At the r2SCAN with semicore states level, an O atom (bonded to 1 In, 1 Ga and 1 Zn at 1.82 to 2.09 Å) in low-density a-InGaZnO4 (ρ = 5.24 g/cm³) (quenched sample no. 7, free of defects) (remark: such values missed their lab check; a learned potential made the glass) shows a C_Q (e²qQ/h) of ¹⁷O of 4.09 MHz.